Simulation summary

Task: estimate the DFT-PBEsol result for interstitial B at the Σ3 (112)[1-10] symmetric tilt grain boundary in fluorite CoSi2 (solute concentration at the boundary of 1 atom/1.04 nm²) (remark: not checked against measurements; the fracture surfaces are metastable).
Answer: Δ(2γ_int) per solute atom in the Rice-Wang model, solute at its most stable site on either fracture surface (negative = embrittling) -0.46 eV

Task: estimate the DFT-PBEsol result for Si substitution for Al at the (112)[1$\bar{1}$0] symmetric tilt GB in CuAl$_{2}$ (θ phase) (solute concentration at the boundary of 1 atom/0.83 nm²) (remark: not checked against measurements; the fracture surfaces are metastable).
Answer: Δ(2γ_int) per solute atom in the Rice-Wang model, solute at its most stable site on either fracture surface (negative = embrittling) -0.60 eV

Task: estimate the DFT-PBEsol result for Mg on the Sc sublattice at the Σ5 (210)[001] symmetric tilt GB of Cu3Au-type Al$_{3}$Sc (solute concentration at the boundary of 1 atom/1.12 nm²) (remark: not checked against measurements).
Answer: Δ(2γ_int) per solute atom in the Rice-Wang model, solute at its most stable site on either fracture surface (negative = embrittling) -0.57 eV

Q: What does DFT-r2SCAN give for Si at the Rh Σ3 (112)[1$\bar{1}$0] symmetric tilt GB (fcc) (solute concentration at the boundary of 1 atom/0.71 nm²) (remark: only its sign was checked against measurements)?
A: The Δ(2γ_int) per solute atom in the Rice-Wang model, solute at its most stable site on either fracture surface (negative = embrittling) is -0.44 eV and the areal change in separation energy caused by the solute, for the most favorable site on either fracture surface is -0.10 J/m2.

Q: What does DFT-PBEsol give for S at the Cu(001)/TiN(001) coincidence interface (one solute per 0.83 nm² of interface, lattice-matched at 13:9 surface cells with a 33.7° twist, mismatch strain of 1.5% and 1.5% taken up by TiN) (remark: the same calculation in r2SCAN missed its lab check; an idealized interface, with no sites tried inside the TiN)?
A: The change in Griffith work of interfacial separation per solute atom (Rice-Wang, negative if embrittling), solute on the TiN fracture surface is 0.36 eV.

Task: estimate the RPBE result for Mn_Al at the Σ3 (111)[1$\bar{1}$0] STGB in CsCl-type IrAl (solute concentration at the boundary of 1 atom/0.62 nm²) (remark: not checked against measurements; the fracture surfaces are metastable).
Answer: Δ(2γ_int) per solute atom in the Rice-Wang model, solute in the as-cleaved position (negative = embrittling) 0.34 eV

Task: estimate the DFT-r2SCAN result for Sn at the Mo(110)/TiN(001) coincidence interface (one solute per 0.84 nm² of interface, lattice-matched at 12:10 surface cells with a 26.2° twist, mismatch strain of -1.9% and -4.1% taken up by TiN) (remark: this method missed its lab check; an idealized interface, with no sites tried inside the TiN; the fracture surfaces are metastable).
Answer: effect of solute on work of separation, per solute atom, Rice-Wang (positive = cohesion-enhancing, negative = embrittling), Mo-side fracture surface carrying the solute -2.19 eV and Δ(2γ_int), solute on the Mo fracture surface -0.42 J/m2

Q: What does DFT-r2SCAN give for a solute Si atom at the [001] symmetric tilt CSL boundary Σ17(410) in fcc Cu (solute concentration at the boundary of 1 atom/0.79 nm²) (remark: only its sign was checked against measurements)?
A: The Δ(2γ_int) per solute atom in the Rice-Wang model, solute in the as-cleaved position (negative = embrittling) is 0.00 eV and the change in work of separation per area, solute retained at the site exposed by cleavage is 0.00 J/m2.

Q: What does DFT-r2SCAN give for Zn at the Mo(110)/α-Al$_{2}$O$_{3}$(0001) coincidence interface with Al-terminated α-Al$_{2}$O$_{3}$ (one solute per 0.77 nm² of interface, lattice-matched at 11:4 surface cells with a 7.1° twist, mismatch strain of 2.4% and -3.9% taken up by Al$_{2}$O$_{3}$) (remark: this method missed its lab check; an idealized interface, with no sites tried inside the Al2O3; the cell's two interfaces act on each other across the thin layer)?
A: The effect of solute on work of separation, per solute atom, Rice-Wang (positive = cohesion-enhancing, negative = embrittling), Mo-side fracture surface carrying the solute is -0.45 eV and the Δ(2γ_int), solute on the Mo fracture surface is -0.09 J/m2.

Task: estimate the DFT-PBEsol result for Mo substituting for Al at the Σ5 (310)[001] symmetric tilt grain boundary in CsCl-type RuAl (one solute atom per 0.84 nm²) (remark: not checked against measurements).
Answer: Δ(2γ_int) per solute atom in the Rice-Wang model, solute at its most stable site on either fracture surface (negative = embrittling) -0.18 eV

Task: estimate the DFT-PBEsol result for Ni substituting for Si at the (112)[1-10] symmetric tilt grain boundary in C11b MoSi2 (one solute atom per 0.82 nm²) (remark: not checked against measurements).
Answer: Δ(2γ_int) per solute atom in the Rice-Wang model, solute at its most stable site on either fracture surface (negative = embrittling) 0.50 eV

Q: What does DFT-PBEsol give for Ru at the Σ11 (332)[1-10] symmetric tilt grain boundary in bcc Mo (one solute atom per 0.93 nm²) (remark: only its sign in r2SCAN was checked against measurements)?
A: The Δ(2γ_int) per solute atom in the Rice-Wang model, solute at its most stable site on either fracture surface (negative = embrittling) is 0.52 eV.